DFT results

According to HSE, a neutral vacant Zn site (Va(Zn)) (next to 3 S and 1 Se) in Hg2S3SeZn2 [Pm] (32-atom supercell, referenced to the pure elements) (remark: doubtful: it includes the strain energy of another functional's geometry) has a ΔEf of 4.50 eV.

According to r2SCAN+rVV10, Ge2Ni7Si [I4/mmm] (remark: doubtful: it includes the strain energy of another functional's geometry) has a formation energy from the elements of -0.26 eV per atom.

According to r²SCAN, Si-site Be (Be(Si)) in CrB-type ScSi [Cmcm] (1/14 substitution) has a substitution energy E_sub of 1.20 eV.

According to r²SCAN, Ti-site Na (Na(Ti)) (site 2 of 2) in Ni3Ti-type Pd3Ti (1/12 substitution) has a substitution energy E_sub of 1.38 eV.

At the PET-MAD-S 1.6 (machine-learned potential) level, TaB2 [I41/amd] (remark: without LO-TO splitting) shows a top zone-centre optical mode of 815 1/cm.

At the vdW-DF3-opt1 level, neutral antisite vanadium on the Al sublattice in AlV3W2 [P4/mmm] (periodic cell with 24 atoms) shows a DOS within ~0.4 eV of EF of 0.920 states/eV per atom.

According to HSE, P-site Si (Si(P)) in Ag3PSe4 [P-43n] (1/4 substitution) (remark: doubtful: it includes the strain energy of another functional's geometry) has a substitution energy E_sub of -0.73 eV.

According to r²SCAN, C-site N (N(C)) (site 2 of 4) in C7Hf5Ti2 [C2/m] (1/21 substitution) has a lattice parameter a of 5.587 angstrom, a unit cell dimension b of 3.225 angstrom, a unit-cell edge length c of 18.44 angstrom, a ⟨dNN⟩ (dopant site, 6-fold coordination) of 2.309 angstrom and a relative change in volume per atom of -0.312 %.

At the GGA-PBEsol level, neutral H in an interstitial position (H(i)) in C2HfNTi2 [I4mm] (periodic cell with 30 atoms) shows a DOS within ~0.4 eV of EF of 0.269 states/eV per atom.

According to GGA-PBEsol, AuNb2Ta3 [P4/mmm] has a stiffness matrix element C33 of 280.1 GPa, a stiffness matrix element C44 of 54.69 GPa, a polycrystalline Poisson's ratio ν (Hill average) of 0.370, a polycrystalline P-wave velocity of 4.382 km s⁻¹, a polycrystalline shear wave velocity of 1.992 km s⁻¹ and a Debye temperature from elastic constants of 257.6 K.

At the r²SCAN level, CrFePd2Pt4 [P4/mmm] shows a formation energy from the elements of -0.27 eV per atom.

According to SevenNet-l3i5 (machine-learned potential), Ir2CoZn [P4mm] has a stiffness matrix element C44 of 118.8 GPa, a polycrystalline Poisson's ratio ν (Hill average) of 0.323, a polycrystalline P-wave velocity of 4.562 km s⁻¹, a polycrystalline shear wave velocity of 2.334 km s⁻¹ and a Debye temperature from elastic constants of 326.6 K.

According to r²SCAN, FeCo3Ni2 [C2/m] has a net spin moment of 1.59 μ_B/atom.

According to GGA-PBEsol, Co2NiRu [P-6m2] has a DOS within ~0.2 eV of EF of 1.193 states/eV per atom, a ⟨vF⟩ of 2.854 10⁵ m/s, a spin polarization ratio near the Fermi energy of -32.55 %, a polycrystalline shear modulus in the Voigt-Reuss-Hill approximation of 123.8 GPa, a Hill Young's modulus EH of 319.5 GPa and a stiffness matrix element C11 of 442.5 GPa.

According to r²SCAN, MoPdV [P4/nmm] has a DOS within ~0.4 eV of EF of 0.908 states/eV per atom.

According to GGA-PBEsol, Sn-site Pb (Pb(Sn)) (6-fold site) in Ir2PdSn4 [R-3m] (1/16 substitution) has a substitution energy E_sub of 0.67 eV.

According to r2SCAN+D3(BJ), Hf substituting for Ti in Ti3Rh2In3 [P-62m] (1 in 9) has a DOS within ~0.4 eV of EF of 0.559 states/eV per atom.

At the r²SCAN level, a neutral vacant Ga site (Va(Ga)) in Ba2Bi5Ga [I4mm] (32-atom supercell, referenced to the pure elements) (remark: doubtful: it includes the strain energy of another functional's geometry) shows a ΔEf of -0.11 eV.

According to LAK, Cu substituting for Ni in B20 NiSi [P213] (1 in 16) (remark: doubtful: it includes the strain energy of another functional's geometry) has a substitution energy E_sub of 1.53 eV.

According to HSE06+D3(BJ), a 2D sheet of GaInSSe2 [R3m] (2-layer-thick film) (remark: doubtful: the run may have ended in a false, metastable or unconverged electronic or spin state) has a calculated band gap Eg of 1.13 eV.

According to HISS, Al4Mg2Sr3 (010) [C2/m] (slab thickness = 9.6 Å) has a workfunction of 3.26 eV.

At the GGA-PBEsol level, Ag2Al2Cu3 (001) [C2/m] (slab thickness = 20.8 Å) shows a DOS within ~0.2 eV of EF of 0.284 states/eV per atom.

According to HSE, Ta2W3 [Fmmm] has a DOS within ~0.4 eV of EF of 0.500 states/eV per atom.

According to r²SCAN, Ga2NbV2 (001) [C2/m] (slab thickness = 9.7 Å) has a net spin moment of 0.49 μ_B/atom.

At the optB88-vdW level, Au5Sn [R32] shows a DOS within ~0.4 eV of EF of 0.282 states/eV per atom.

At the OFR2 level, PdRuTi4 (110) [P4/mmm] (slab thickness = 8.6 Å) shows a workfunction of 4.14 eV.

According to HSE, neutral H in an interstitial position (H(i)) in tetragonal NbO3Sr (periodic cell with 30 atoms) has a DOS within ~0.4 eV of EF of 0.199 states/eV per atom.

At the r2SCAN+D4 level, a 2D sheet of InSSb3Te5 [Cm] (3-layer-thick film) (remark: doubtful) shows an EA of 4.87 eV.

According to GGA-PBEsol, Cl4Cu2Zn (101) [I-42m] (slab thickness = 9.5 Å) has an EA of 3.89 eV.

According to HISS, neutral antisite In on the Sb sublattice (In(Sb)) (next to 3 B) in B4InSb5 [Cm] (periodic cell with 30 atoms) has a DOS within ~0.4 eV of EF of 0.107 states/eV per atom.

According to GGA-PBEsol, Co-site Li (Li(Co)) (site 3 of 3) in Co3O6Te [R3] (1/12 substitution) (remark: not the ground state) has a DOS within ~0.4 eV of EF of 0.827 states/eV per atom.

According to HSE, AgAu3Pd3 (0001) [P63/m] (slab thickness = 11.7 Å) has a workfunction of 5.21 eV.